Computed values

## the gas-phase reaction Mo(acac)3 → Mo(acac)2 + acac, acac: acetylacetonate
a collision-limit estimate on ωB97M(2)//PBE0-D3(BJ) with Lindemann falloff results
remark: not checked against measurements
log10 of an upper bound on the rate constant in s⁻¹ (300 °C, in 100 Pa of N2): -15.7